Calculated properties

| formula | space group | case | expt. | theory | remark | result |
|---|---|---|---|---|---|---|
| HgMg₂Se₄Zn | Pmm2 | - | - | PBEsol | - | volume 25.8 Å³ per atom |
| C₂I₄S₂ | P2₁/c | - | - | HSE06+D3(BJ) | - | volume 29.1 Å³ per atom |
| Y₂Zn₂Zr₃ | R3m | using the La₂Zr₃Zn₂ cell parameters | - | HSE06 | doubtful: the average over energy may be far from the value at the Fermi level itself, and can even change the other way | density of states within about 0.2 eV of the Fermi level 0.471 states/eV per atom |
| Ge₃LaRh | I4mm | using the LaCoGe₃ cell parameters | - | rev-vdW-DF2 | - | density of states within about 0.2 eV of the Fermi level 0.309 states/eV per atom |
| bct Si | I4/mmm | - | Si (diamond, Fd-3m): band gap = 1.14 eV (298 K) | SCAN0 | - | calculated band gap 1.50 eV |
| LaPSY | R3m | - | - | optB88-vdW | - | calculated band gap 0.00 eV |
| BrClI₄ | P1 | - | - | HSE06+D3(BJ) | - | formation energy -0.43 eV per atom |
| Cu₂MnSe₄Si | I4̄2m | +1.6% (001) biaxial strain | - | HSE06 | - | largest spin moment on one atom 4.585 μB; energy relative to the unstrained cell 2.747 meV/atom; mean in-plane stress, positive in tension 1.214 GPa |